Computed values

formula	symmetry	system	functional	remark	substitution energy [eV]
B₂PSb	R3m	substitutional Ge impurity at the P site (site 2 of 2), 1-in-18 replacement	LDA	doubtful: it includes the strain energy of another functional's geometry	0.72